Calculated properties

(110)-oriented Sc5IrNi4 surface [P4/mmm, no. 123], 8.8 Å film by r2SCAN+rVV10 → work function 3.76 eV
(11-20)-oriented Ti4GaC2Se surface [P-6m2, no. 187], 4.7 Å film by HSE06 → work function 3.85 eV
(10-10)-oriented Rh2Ni surface [P-3m1, no. 164], 9.1 Å film by HSE06 (remark: doubtful: the run may have ended in a false, metastable or unconverged electronic or spin state) → work function 4.60 eV
Ta4NbMo5 [P4/mmm], (101) surface, 9.4 Å film by PBEsol → work function 3.99 eV
(100)-oriented Ta4Cr surface [I4/m, no. 87], 7.2 Å film by HSE06 → work function 4.05 eV
(10-10)-oriented AgGa3Al surface [P63mc, no. 186], 7.7 Å film by PBEsol → work function 4.12 eV
(110)-oriented FeRhPd surface [P4/nmm, no. 129], 7.6 Å film by r2SCAN → work function 4.73 eV
(11-20)-oriented Ti2WMoC4 surface [R3m, no. 160], 7.6 Å film by HSE06 → work function 3.90 eV
(001)-oriented Ti3VC3 surface [Cmcm, no. 63], 4.3 Å film by r2SCAN → work function 4.01 eV
RuRhAlSi [F-43m], (110) surface, 6.2 Å film by r2SCAN+D3(BJ) → work function 4.84 eV
(110)-oriented Sc3In2Te6 surface [C2/m, no. 12], 5.9 Å film by HSE06 → work function 4.85 eV
MgScNi, (001)-cut slab, about 8 Å thick (on the ordered crystal's own axes), with Cd for the outermost Mg by LDA → work function 3.93 eV
(11-20)-oriented Sr2NiCu surface [R3m, no. 160], 4.2 Å film by PBEsol → work function 2.97 eV
(001)-oriented Mn5Fe2 surface [C2/c, no. 15], 9.4 Å film by PBEsol (remark: doubtful) → work function 4.23 eV
FeAuSb4 [P21/c], (010) surface, 9.6 Å film by PBEsol → work function 4.42 eV
Pd2NiAu [R-3m], (10-10) surface, 7.9 Å film by r2SCAN → work function 4.93 eV
BaSr2Ga2Si2, (010)-cut slab, about 12 Å thick (on the ordered crystal's own axes), with Ca for the outermost Ba by rev-vdW-DF2 → work function 3.48 eV
(001)-oriented CaNiGa2 surface [Cmcm, no. 63], 17.2 Å film by LDA → work function 4.28 eV
(010)-oriented Fe4Co4PtNi surface [Amm2, no. 38], 7.2 Å film by PBEsol → work function 4.77 eV
Nb5Ni, (010)-cut slab, about 13 Å thick ({110} on the underlying cubic axes), with V for the outermost Nb by PBEsol → work function 4.48 eV
(11-20)-oriented SrRu2O6 surface [P-31m, no. 162], 10.5 Å film by HSEsol (remark: doubtful: the run may have ended in a false, metastable or unconverged electronic or spin state) → work function 5.35 eV
Zr2O, (010)-cut slab, about 8 Å thick by PBEsol+SOC → work function 3.82 eV
CaSc2Zn9 [C2/m], (100) surface, 12.8 Å film by r2SCAN → work function 3.91 eV
NbRuRhAl, (110)-cut slab, about 8 Å thick, with Ga for the outermost Al by PBEsol → work function 4.44 eV